{"compound": "CaIrSi2", "space_group": "#63", "method": "DFT-r2SCAN", "nearest-neighbour bond length d(Ir–Si) [Å]": 2.37, "nearest-neighbour bond length d(Ca–Si) [Å]": 3.12}